Simulation summary

Within MACE-MPA-0 (machine-learned potential), Zn2SiGeN4 (space group Pc) is found to have a shear modulus (Hill average) of 101.1 GPa, a Young's modulus (Hill average) of 255.5 GPa, a Poisson's ratio (Hill average) of 0.264, a longitudinal speed of sound in a polycrystal of 7.700 km/s, a transverse speed of sound in a polycrystal of 4.362 km/s and an elastic Debye temperature of 644.8 K.